Calculated properties

| crystal | space group | system | theory | remark | theoretical band-gap energy [eV] | measured |
|---|---|---|---|---|---|---|
| In2AlGa3P6 | P1 | - | PBEsol | - | 1.42 | - |
| K2CaCdBi2 | P-4m2 | - | HISS | - | 0.80 | - |
| SrPbCu2As2 | P-3m1 | fixed SrBaCu2As2 cell | r²SCAN+SOC | - | 0.00 | - |
| Ba2ScZrO6 | C2/m | fixed Ba2YZrO6 cell | PBEsol+SOC | - | 0.00 | - |
| Cd3Mg2S4Te | R3m | - | HISS+SOC | - | 1.48 | - |
| Ti3V3Al2C4 | P-3m1 | fixed Ti3Ta3Al2C4 cell | HSE06 | - | 0.00 | - |
| Zr2MoS6 | C2/m | - | HSE06 | - | 0.00 | - |
| ordered TiGe0.5Si0.5 | Pmma | - | r²SCAN | - | 0.00 | - |
| hexagonal yttrium disilicide | - | +3.6% shear, axes [0001] and [1-100] | rev-vdW-DF2 | - | 0.00 | unstrained YSi2 (phase not stated): band gap = 0 eV (metallic, no gap) |
| Sc4Se3STe2 | C2 | biaxially strained by +2% in the (010) plane, cell otherwise fixed | r²SCAN | - | 1.20 | - |
| TlTeO3F | P21/m | - | PBE0 | - | 3.33 | - |
| Sr3MoO6 | C2/m | - | HSE06 | - | 3.66 | - |
| HfIrGe2 | P4/nmm | - | HSE06 | - | 0.00 | - |
| D019 Fe3Ga | P63/mmc | +1.6% uniaxial deformation along [0001] | PBEsol | - | 0.00 | - |
| La2InFeO6 | R-3 | - | r²SCAN+rVV10 | not the ground state | 1.47 | - |
| purple plague (AuAl2) | - | (001)-plane biaxial strain: +1.2% | MN12-SX | - | 0.00 | unstrained AuAl2 (Fm-3m): band gap = 0 eV (a metal, no gap) |
| Zn3S2Te | I-4m2 | -1.5% uniaxial strain along [001] | HSE06 | - | 2.26 | - |
| CsYIn2Br6 | R3 | fixed CsLaIn2Br6 cell | GW (G₀W₀@r²SCAN) | - | 5.40 | - |
| In2SbP | P-4m2 | - | r²SCANh | - | 0.49 | - |
| BaPtAs2 | P2/m | - | HSE06 | - | 0.00 | - |
| LaYO2H2 | P-4m2 | - | LDA | - | 2.92 | - |
| Sr3Sc2O7 | I4/mmm | fixed Ba3Sc2O7 cell | PBEsol | - | 0.00 | - |
| MgCN2 | I-42d | - | DD-RSH-CAM | - | 7.31 | - |
| In2Ga2AsP2Sb | P2 | (100)-plane biaxial strain: -2% | MS-PBEl | - | 0.25 | - |